Calculated properties

monoclinic Y3Mg7 intermetallic [C2/m, #12]
functional: DFT (r2SCAN)
reflectance at a wavelength of 450 nm: 59 %
reflectance at a wavelength of 550 nm: 57 %
reflectance at a wavelength of 633 nm: 60 %
reflectance at a wavelength of 650 nm: 60 %

tetragonal Hf2Pt2In intermetallic [P4/mbm, #127]
functional: DFT (r2SCAN)
reflectance at a wavelength of 450 nm: 49 %
reflectance at a wavelength of 550 nm: 50 %
reflectance at a wavelength of 633 nm: 56 %
reflectance at a wavelength of 650 nm: 57 %

tetragonal CaPt2Al2 intermetallic [P4/nmm, #129]
functional: DFT (r2SCAN)
reflectance at a wavelength of 450 nm: 58 %
reflectance at a wavelength of 550 nm: 68 %
reflectance at a wavelength of 633 nm: 72 %
reflectance at a wavelength of 650 nm: 71 %

TiVMo2 [F-43m]
functional: DFT (r2SCAN)
reflectance at a wavelength of 450 nm: 56 %
reflectance at a wavelength of 550 nm: 57 %
reflectance at a wavelength of 633 nm: 58 %
reflectance at a wavelength of 650 nm: 58 %